{"compound": "AuCuIn(110) surface", "space_group": "I4mm", "system": "film 9.6 angstroms in thickness", "method": "BLYP", "remark": "doubtful: it includes the strain energy of another functional's geometry", "E_surf [J m⁻²]": -0.16}
{"compound": "Fe3Si4", "space_group": "C2/m", "system": "(001) surface, 4.4 Å film", "method": "DFT (PBEsol)", "average nearest-neighbour interatomic distance [angstrom]": 2.269, "slab thickness d between the centres of the outermost atoms [angstrom]": 2.938, "closest atom–atom distance [angstrom]": 2.243}
{"compound": "Nb₂W₂Mo(010) surface", "space_group": "Fmm2", "system": "film 4.5 angstroms in thickness", "method": "hybrid DFT (HSE06)", "WF [eV]": 4.54}
{"compound": "Ta₂PdS₆", "space_group": "C2/m", "system": "Ir_Ta center, 1/6 substitution", "method": "DFT (LDA)", "near-Fermi-level density of states (DOS, window half-width ≈ 0.4 eV) [states/eV per atom]": 0.185}
{"compound": "ScCu4Ga3O8", "space_group": "P2/m", "method": "B3PW91", "calculated maximum bandgap in the neighbourhood of the Fermi energy [eV]": 2.963, "calculated HOMO-LUMO gap [eV]": 2.963}
{"compound": "Zn2InAl3O8", "space_group": "P1", "system": "Ti substituting for Al (site 3 of 3), 1 in 6", "method": "DFT (PBEsol)", "a [angstrom]": 3.173, "lattice constant b [angstrom]": 5.558, "lattice constant c [angstrom]": 8.735, "average nearest-neighbor distance at the 5-coordinate dopant site [angstrom]": 1.919, "volumetric strain based on volume per atom [%]": 2.583}
{"compound": "LiBaBi", "space_group": "P63/mmc", "system": "S substituting for Bi, 1 in 8", "method": "DFT (r2SCAN)", "a [angstrom]": 4.940, "lattice constant c [angstrom]": 9.233, "volumetric strain based on volume per atom [%]": -3.268}
{"compound": "CsSnSe₃(100) surface", "space_group": "P-1", "system": "film 5.9 angstroms in thickness", "method": "DFT (PBEsol)", "E_surf [J m⁻²]": 0.15}
{"compound": "Chevrel-phase YMo₆S₈", "system": "neutral v_S center (next to 4 Mo), 30-site supercell", "method": "HSE12s", "near-Fermi-level density of states (DOS, window half-width ≈ 0.4 eV) [states/eV per atom]": 0.248}
{"compound": "Ta2MoCo", "space_group": "P4/mmm", "system": "(110) surface, 6.7 Å film", "method": "SG4", "remark": "doubtful: it includes the strain energy of another functional's geometry", "E_surf [J m⁻²]": 2.84}
{"compound": "ordered Mg₀.₂Hg₀.₈Se", "space_group": "F222", "method": "DFT (r2SCAN)", "a [angstrom]": 6.153, "lattice constant b [angstrom]": 6.158, "lattice constant c [angstrom]": 30.56}
{"compound": "In₅Sn₂Bi₄", "space_group": "P2/m", "method": "DFT (PBEsol)", "remark": "without LO-TO splitting", "ω_max(Γ) [1/cm]": 120}
{"compound": "indium(I) sulfide(10-10) surface", "space_group": "P31m", "system": "film 17.1 angstroms in thickness", "method": "DFT (LDA)", "remark": "doubtful: it includes the strain energy of another functional's geometry", "E_surf [J m⁻²]": 0.39}
{"compound": "Mo3Ir", "space_group": "Pm-3n", "system": "Au substituting for Mo, 1 in 24", "method": "DFT (PBEsol)", "near-Fermi-level density of states (DOS, window half-width ≈ 0.4 eV) [states/eV per atom]": 0.945}
{"compound": "Pd₈AgZn₂", "system": "(010) surface slab, ca. 10 Å thick, in the ordered crystal's own setting, outermost Pd sites occupied by Ni", "method": "DFT (r2SCAN)", "remark": "doubtful: the cells may differ in a second way, such as a distortion that only some of them made, so their differences needn't come from the stated change", "WF [eV]": 4.63}
{"compound": "NdTiGe", "space_group": "P4/nmm", "system": "(001) surface, 7.8 Å film", "method": "PBEsol+DMFT", "remark": "4f levels left out", "calculated energy band gap [eV]": 0.00}
{"compound": "HfTiV₂Se₈", "space_group": "C2/m", "system": "isolated sheet, 1 ML", "method": "r²SCAN+D3(BJ)", "net spin moment [Bohr magnetons per atom]": 0.20}
{"compound": "BaRuRhP2", "space_group": "I-4m2", "system": "(100) surface, 7.9 Å film", "method": "DFT (LDA)", "remark": "doubtful: it includes the strain energy of another functional's geometry", "E_surf [J m⁻²]": 1.57}
{"compound": "Ga₂BP₃", "space_group": "P3m1", "method": "DD-r²SCANH", "calculated maximum bandgap in the neighbourhood of the Fermi energy [eV]": 1.658, "calculated HOMO-LUMO gap [eV]": 1.658}
{"compound": "Cs₂IrPdO₆", "space_group": "P-3m1", "system": "neutral Hᵢ center, 30-atom cell, chemical potentials of the pure elements", "method": "PET-OMat-S (machine-learned potential)", "remark": "not the ground state", "E_form [eV]": -1.18}
{"compound": "Y₂RhGa₆", "space_group": "P-3", "method": "hybrid DFT (HSE06)", "near-Fermi-level density of states (DOS, window half-width ≈ 0.4 eV) [states/eV per atom]": 0.449}
{"compound": "K₃Cu₃As₂", "space_group": "R-3m", "system": "neutral v_K center (18-fold site), 32-atom cell, chemical potentials of the pure elements", "method": "DFT (LDA)", "remark": "doubtful: it includes the strain energy of another functional's geometry", "E_form [eV]": 1.69}
{"compound": "ordered In₀.₅Al₀.₅Se(001) surface", "space_group": "C2/c", "system": "film 22.1 angstroms in thickness", "method": "hybrid DFT (HSE06)", "calculated energy band gap [eV]": 1.22}
{"compound": "Hf₂TiS₅Se", "space_group": "Cm", "system": "isolated sheet, 2-layer slab", "method": "HISS", "calculated energy band gap [eV]": 1.64}